Q: What does LC-ωPBE-D3(BJ)/SMD//B3LYP-D4 give for HF$_2$⁻-induced splitting of SiF$_3$-NHCH$_3$ (SiCN model cluster) at its Si–N bond under aqueous conditions (3 further explicit waters, etchant at 1 mol/L, associative path) (remark: this method missed its lab check; ωB97M-V's Si-N barriers are far below those from measured etch rates)?
A: The overall free-energy barrier ΔG‡ (25 °C, largest climb from the reactants or any earlier minimum) is 65.8 kJ mol⁻¹ and the log₁₀(k$_{TST}$/s⁻¹) per bond (25 °C, [etchant] = 1 M) is 1.3.

Task: estimate the ωB97M-V/SMD//B3LYP-D4 result for the aqueous oxidation of the Si-H bond of SiH(CH3)2-H (a cluster model of hydrogen-rich SiC or SiCO) by H2O2 (3 further explicit waters, etchant at 1 mol/L, an alternative to the lowest path found, multistep oxidation) (remark: this method missed its lab check).
Answer: overall free-energy barrier ΔG‡ (25 °C, largest climb from the reactants or any earlier minimum) 158.5 kJ mol⁻¹

Q: What does ωB97M-V/C-PCM//B3LYP-D4 give for the aqueous cleavage of the Hf-O bond of Hf(OH)3-OY(OH)2(H2O) (a cluster model of doped or mixed HfO2) by water (3 further explicit waters, in pure water, hydrolysis) (remark: this method missed its lab check; the metal has fewer neighbors than in many solids, so may react far more easily than its film; the metal may hold too few waters; ωB97M-V's barriers on metals are below measured ones; forms with a further bridge, which can be much lower, were left out)?
A: The overall free-energy barrier ΔG‡ (25 °C, largest climb from the reactants or any earlier minimum) is 41.0 kJ mol⁻¹ and the log10 of the reaction rate per bond in 1/s from the Eyring equation for pure water at 25 °C is 5.6.

Q: What does PBE0-D3(BJ)/SMD//B3LYP-D4 give for the SiH$_3$–OSiH$_3$ + OH⁻ reaction in water (Si–O cleavage, cluster model of HSQ) (3 further explicit waters, etchant at 1 mol/L, associative path) (remark: this method missed its lab check)?
A: The overall free-energy barrier ΔG‡ (25 °C, largest climb from the reactants or any earlier minimum) is 30.7 kJ mol⁻¹ and the log₁₀(k$_{TST}$/s⁻¹) per bond (25 °C, [etchant] = 1 M) is 7.4.

Q: What does LC-ωPBE-D3(BJ)/SMD//B3LYP-D4 give for H$_3$PO$_4$ attack on a Si(OH)$_3$-OSiH$_3$ cluster representing SiO$_2$ with Si–O bond rupture in aqueous medium (4 further explicit waters, etchant at 1 mol/L, associative path) (remark: this method missed its lab check)?
A: The overall free-energy barrier ΔG‡ (25 °C, largest climb from the reactants or any earlier minimum) is 64.7 kJ mol⁻¹ and the log₁₀(k$_{TST}$/s⁻¹) per bond (25 °C, [etchant] = 1 M) is 1.5.

Q: What does r²SCAN-D4/SMD//B3LYP-D4 give for Zn–O cleavage by HF(aq) in Zn(OH)(H$_2$O)$_2$–OIn(OH)$_2$(H$_2$O) (In, Ga, Zn or Sn oxide model cluster, e.g. for IGZO or ITO) (3 further explicit waters, etchant at 1 mol/L, a path on which the metal first binds the new group) (remark: this method missed its lab check; the metal has fewer neighbors than in many solids, so may react far more easily than its film; the metal may hold too few waters; ωB97M-V's barriers on metals are below measured ones; forms with a further bridge, which can be much lower, were left out)?
A: The overall free-energy barrier ΔG‡ (25 °C, largest climb from the reactants or any earlier minimum) is 36.8 kJ mol⁻¹ and the log₁₀(k$_{TST}$/s⁻¹) per bond (25 °C, [etchant] = 1 M) is 6.3.

Task: estimate the PBE0-D3(BJ)/SMD//B3LYP-D4 result for aqueous Si-Si bond oxidation by H$_2$O$_2$ with added HCl in the SiH(SiH$_3$)F-SiH$_3$ cluster used to model silicon (3 further explicit waters, etchant at 1 mol/L, its parts already together, an alternative to the lowest path found, one-step oxidation) (remark: this method missed its lab check).
Answer: overall free-energy barrier ΔG‡ (25 °C, largest climb from the reactants or any earlier minimum) 92.0 kJ mol⁻¹

Q: What does PBE0-D3(BJ)/SMD//B3LYP-D4 give for Si–Si bond rupture in aqueous medium with HF$_2$⁻ as the etching species (silicon represented by the cluster Si(OH)$_3$–SiH$_2$F) (3 further explicit waters, etchant at 1 mol/L, associative path) (remark: this method missed its lab check)?
A: The overall free-energy barrier ΔG‡ (25 °C, largest climb from the reactants or any earlier minimum) is 61.9 kJ mol⁻¹ and the log₁₀(k$_{TST}$/s⁻¹) per bond (25 °C, [etchant] = 1 M) is 2.0.

Task: estimate the ωB97M-V/SMD//B3LYP-D4 result for the aqueous cleavage of the Si-C bond of Si(OH)3-CH2SiH3 (a cluster model of SiC or SiCO) by water (6 further explicit waters, in pure water, a second alternative to the lowest path found, direct path with no adduct) (remark: this method missed its lab check).
Answer: overall free-energy barrier ΔG‡ (25 °C, largest climb from the reactants or any earlier minimum) 197.0 kJ mol⁻¹

Q: What does PBE0-D3(BJ)/SMD//B3LYP-D4 give for the aqueous cleavage of the Si-O bond of Si(OH)2F-OSi(OH)3 (a cluster model of SiO2) by acid hydrolysis with H3O⁺ (1 further explicit water, etchant at 1 mol/L, associative path) (remark: this method missed its lab check; with so few waters the barrier may be far off)?
A: The overall free-energy barrier ΔG‡ (25 °C, largest climb from the reactants or any earlier minimum) is 91.2 kJ mol⁻¹ and the log₁₀(k$_{TST}$/s⁻¹) per bond (25 °C, [etchant] = 1 M) is -3.2.

Task: estimate the LC-ωPBE-D3(BJ)/SMD//B3LYP-D4 result for the aqueous cleavage of the Ge-Ge bond of Ge(GeH3)(OH)2-GeH3 (a cluster model of germanium) by HF2⁻ (1 further explicit water, etchant at 1 mol/L, associative path) (remark: this method missed its lab check; with so few waters the barrier may be far off; ωB97M-V's barriers for Ge and SiGe are far above those from measured etch rates).
Answer: overall free-energy barrier ΔG‡ (25 °C, largest climb from the reactants or any earlier minimum) 131.5 kJ mol⁻¹ and log₁₀(k$_{TST}$/s⁻¹) per bond (25 °C, [etchant] = 1 M) -10.2

Q: What does PBE0-D3(BJ)/SMD//B3LYP-D4 give for aqueous-phase oxidation of the Si-Si bond of Si(OH)$_3$-Si(OH)$_3$ (Si cluster model) by HO$_2$⁻ (3 further explicit waters, etchant at 1 mol/L, multistep oxidation) (remark: this method missed its lab check)?
A: The overall free-energy barrier ΔG‡ (25 °C, largest climb from the reactants or any earlier minimum) is 28.8 kJ mol⁻¹ and the log₁₀(k$_{TST}$/s⁻¹) per bond (25 °C, [etchant] = 1 M) is 7.8.

Q: What does PBE0-D3(BJ)/SMD//B3LYP-D4 give for water attack on cluster-modeled SiCN (Si(NH$_2$)$_3$-N(CH$_3$)SiH$_3$) with Si-N bond rupture in aqueous solution (3 further explicit waters, in pure water, associative path) (remark: this method missed its lab check; ωB97M-V's Si-N barriers are far below those from measured etch rates)?
A: The overall free-energy barrier ΔG‡ (25 °C, largest climb from the reactants or any earlier minimum) is 81.0 kJ mol⁻¹ and the log10 of the reaction rate per bond in 1/s from the Eyring equation for pure water at 25 °C is -1.4.

Task: estimate the ωB97M-V/SMD//B3LYP-D4 result for Si-C bond scission in Si(OH)F$_2$-CH$_3$ (low-k SiCOH cluster model) by aqueous F⁻ in the presence of NH$_4$⁺ (3 further explicit waters, etchant at 1 mol/L, its parts already together, associative path) (remark: this method missed its lab check).
Answer: overall free-energy barrier ΔG‡ (25 °C, largest climb from the reactants or any earlier minimum) 149.9 kJ mol⁻¹ and log10(k$_{Eyring}$/s⁻¹) per bond at 25 °C with 1 mol/L pre-associated etchant -13.5

Q: What does PBE0-D3(BJ)/SMD//B3LYP-D4 give for the wet-etch scission of the Si-N bond in the silicon oxynitride cluster Si(OSiH$_3$)(NH$_2$)$_2$-NHSiH$_3$ by HF plus H$_3$PO$_4$ (3 further explicit waters, etchant at 1 mol/L, its parts already together, associative path) (remark: this method missed its lab check; probably overstates the barrier, as another protonated group would leave first; another of the molecules may react from a side branch more easily; ωB97M-V's Si-N barriers are far below those from measured etch rates)?
A: The Gibbs free energy barrier at 25 °C (largest rise from the reactants or any preceding minimum, including off-path minima) is 80.3 kJ mol⁻¹ and the log10(k$_{Eyring}$/s⁻¹) per bond at 25 °C with 1 mol/L pre-associated etchant is -1.3.

Task: estimate the ωB97M-V/C-PCM//B3LYP-D4 result for the aqueous oxidation of the Si-Sb bond of SiH2(OH)-SbH2 (a cluster model of antimony-doped silicon) by H2O2 with HCl (3 further explicit waters, etchant at 1 mol/L, its parts already together, multistep oxidation) (remark: this method missed its lab check; probably too high, as this functional overestimates saddles with a long O-O bond).
Answer: overall free-energy barrier ΔG‡ (25 °C, largest climb from the reactants or any earlier minimum) 95.6 kJ mol⁻¹ and log10(k$_{Eyring}$/s⁻¹) per bond at 25 °C with 1 mol/L pre-associated etchant -4.0

Q: What does ωB97M-V/C-PCM//B3LYP-D4 give for water attack on cluster-modeled SiO$_2$ (SiF$_3$-OSi(OH)$_3$) with Si-O bond rupture in aqueous solution (2 further explicit waters, in pure water, associative path) (remark: this method missed its lab check)?
A: The overall free-energy barrier ΔG‡ (25 °C, largest climb from the reactants or any earlier minimum) is 36.1 kJ mol⁻¹ and the log10 of the reaction rate per bond in 1/s from the Eyring equation for pure water at 25 °C is 6.5.

Q: What does r²SCAN-D4/SMD//B3LYP-D4 give for In–N bond cleavage in InF$_2$(H$_2$O)-NHIn(OH)$_2$(H$_2$O) (a cluster model of InN) by HF together with H$_3$O⁺ in aqueous solution (3 further explicit waters, etchant at 1 mol/L, its parts already together, a path on which the metal first binds the new group) (remark: this method missed its lab check; the metal has fewer neighbors than in many solids, so may react far more easily than its film; the metal may hold too few waters; ωB97M-V's barriers on metals are below measured ones; forms with a further bridge, which can be much lower, were left out)?
A: The overall free-energy barrier ΔG‡ (25 °C, largest climb from the reactants or any earlier minimum) is 77.9 kJ mol⁻¹ and the log10(k$_{Eyring}$/s⁻¹) per bond at 25 °C with 1 mol/L pre-associated etchant is -0.9.

Task: estimate the ωB97M-V/C-PCM//B3LYP-D4 result for the aqueous cleavage of the Si-Ge bond of Si(OH)2F-GeH3 (a cluster model of SiGe) by HF2⁻ (3 further explicit waters, etchant at 1 mol/L, associative path) (remark: this method missed its lab check; ωB97M-V's barriers for Ge and SiGe are far above those from measured etch rates).
Answer: overall free-energy barrier ΔG‡ (25 °C, largest climb from the reactants or any earlier minimum) 36.5 kJ mol⁻¹ and log₁₀(k$_{TST}$/s⁻¹) per bond (25 °C, [etchant] = 1 M) 6.4

Q: What does ωB97M-V/SMD//B3LYP-D4 give for Si–Si bond rupture in aqueous medium with HF$_2$⁻ as the etching species (silicon represented by the cluster Si(SiH$_3$)F$_2$–SiH$_3$) (1 further explicit water, etchant at 1 mol/L, associative path) (remark: this method missed its lab check; with so few waters the barrier may be far off)?
A: The overall free-energy barrier ΔG‡ (25 °C, largest climb from the reactants or any earlier minimum) is 54.0 kJ mol⁻¹, the log₁₀(k$_{TST}$/s⁻¹) per bond (25 °C, [etchant] = 1 M) is 3.3 and the decimal logarithm of the second-order Eyring rate coefficient per bond in dm³ mol⁻¹ s⁻¹ at 25 °C and infinite dilution is 4.1.

Task: estimate the r²SCAN-D4/SMD//B3LYP-D4 result for the aqueous cleavage of the Hf-N bond of HfF3-NH2 (a cluster model of the oxidised surface of a nitride of Hf) by HF with H3O⁺ (3 further explicit waters, etchant at 1 mol/L, its parts already together, a path on which the metal first binds the new group) (remark: this method missed its lab check; the metal has fewer neighbors than in many solids, so may react far more easily than its film; the metal may hold too few waters; ωB97M-V's barriers on metals are below measured ones).
Answer: overall free-energy barrier ΔG‡ (25 °C, largest climb from the reactants or any earlier minimum) 45.6 kJ mol⁻¹ and log10(k$_{Eyring}$/s⁻¹) per bond at 25 °C with 1 mol/L pre-associated etchant 4.8

Q: What does ωB97M-V/C-PCM//B3LYP-D4 give for HCl attack on a Ge(OH)-OGeOH cluster representing GeO with Ge–O bond rupture in aqueous medium (3 further explicit waters, etchant at 1 mol/L, its parts already together, an alternative to the lowest path found, associative path) (remark: this method missed its lab check; rough, as a constrained structure stands in for a saddle)?
A: The overall free-energy barrier ΔG‡ (25 °C, largest climb from the reactants or any earlier minimum) is 25.4 kJ mol⁻¹.

Q: What does ωB97M-V/C-PCM//B3LYP-D4 give for the rupture of the Si–N bond of SiF$_3$-N(SiH$_3$)$_2$ (a model cluster for silicon nitride) by a water molecule with the aid of the F⁻ anion in aqueous solution (3 further explicit waters, etchant at 1 mol/L, a second alternative to the lowest path found, associative path) (remark: this method missed its lab check; rough, as a constrained structure stands in for a saddle; ωB97M-V's Si-N barriers are far below those from measured etch rates)?
A: The overall free-energy barrier ΔG‡ (25 °C, largest climb from the reactants or any earlier minimum) is 40.8 kJ mol⁻¹.

Q: What does ωB97M-V/SMD//B3LYP-D4 give for the aqueous oxidation of the Si-Si bond of SiF2-Si on an edge of a ten-atom cage cut from silicon and capped with H, as on a (100) face (a cluster model of silicon) by H2SO5 (3 further explicit waters, etchant at 1 mol/L, its parts already together, multistep oxidation) (remark: this method missed its lab check)?
A: The overall free-energy barrier ΔG‡ (25 °C, largest climb from the reactants or any earlier minimum) is 82.0 kJ mol⁻¹ and the log10(k$_{Eyring}$/s⁻¹) per bond at 25 °C with 1 mol/L pre-associated etchant is -1.6.